{"compound": "ordered Ga₀.₅Al₀.₃₇₅In₀.₁₂₅Sb", "space_group": "R3m", "method": "SevenNet-l3i5 (machine-learned potential)", "transverse speed of sound in a polycrystal [km/s]": 1.858, "elastic Debye temperature [K]": 196.9}
{"compound": "ordered SnS₁.₂₅Te₀.₂₅Se₀.₅", "space_group": "Cm", "method": "PET-OMat-S (machine-learned potential)", "transverse speed of sound in a polycrystal [km/s]": 2.107, "elastic Debye temperature [K]": 233.6}
{"compound": "HfGeO₄", "space_group": "Cmmm", "method": "r²SCAN", "transverse speed of sound in a polycrystal [km/s]": 3.933, "elastic Debye temperature [K]": 587.5}
{"compound": "Ga4As3P", "space_group": "P-43m", "method": "GGA-PBEsol", "transverse speed of sound in a polycrystal [km/s]": 3.004, "elastic Debye temperature [K]": 354.1}
{"compound": "ScGaBi2O6", "space_group": "R3", "method": "GGA-PBE", "transverse speed of sound in a polycrystal [km/s]": 2.317, "elastic Debye temperature [K]": 325.1}
{"compound": "B4AsN3", "space_group": "P-43m", "method": "LDA", "transverse speed of sound in a polycrystal [km/s]": 7.566, "elastic Debye temperature [K]": 1265}
{"compound": "ordered In₀.₅Ga₀.₅S₀.₅Te₀.₅", "space_group": "Pmn2₁", "method": "GGA-PBEsol", "transverse speed of sound in a polycrystal [km/s]": 1.953, "elastic Debye temperature [K]": 219.7}
{"compound": "ordered Mg₂Si₀.₂₅Ge₀.₇₅", "space_group": "Pm3̄m", "method": "LDA", "transverse speed of sound in a polycrystal [km/s]": 4.083, "elastic Debye temperature [K]": 485.0}
{"compound": "Ag2ReTcO8", "space_group": "I-4", "method": "GGA-PBE", "transverse speed of sound in a polycrystal [km/s]": 0.872, "elastic Debye temperature [K]": 120.0}
{"compound": "Mo₂WAl", "space_group": "Imm2", "method": "EAM (force field)", "transverse speed of sound in a polycrystal [km/s]": 2.871, "elastic Debye temperature [K]": 377.9}
{"compound": "ordered In₀.₂₅Ga₀.₇₅P₀.₅As₀.₅", "space_group": "Pm", "method": "GFN1-xTB (tight binding)", "transverse speed of sound in a polycrystal [km/s]": 2.585, "elastic Debye temperature [K]": 299.4}
{"compound": "Ga₄YInAl₄N₁₀", "space_group": "Pm", "method": "SevenNet-0 (machine-learned potential)", "transverse speed of sound in a polycrystal [km/s]": 3.605, "elastic Debye temperature [K]": 558.0}
{"compound": "ordered Li₂Zn₀.₅Cd₀.₅Cl₄", "space_group": "F4̄3m", "method": "GGA-PBEsol", "transverse speed of sound in a polycrystal [km/s]": 2.110, "elastic Debye temperature [K]": 258.9}
{"compound": "Ta2NbCr3N6", "space_group": "P31m", "method": "PET-OMat-S (machine-learned potential)", "transverse speed of sound in a polycrystal [km/s]": 2.254, "elastic Debye temperature [K]": 331.8}
{"compound": "NaBiTiSnO6", "space_group": "R3", "method": "GGA-PBEsol", "transverse speed of sound in a polycrystal [km/s]": 3.186, "elastic Debye temperature [K]": 459.4}
{"compound": "Ta₈CoNi₃", "space_group": "P422", "method": "PET-OMat-S (machine-learned potential)", "transverse speed of sound in a polycrystal [km/s]": 2.192, "elastic Debye temperature [K]": 293.4}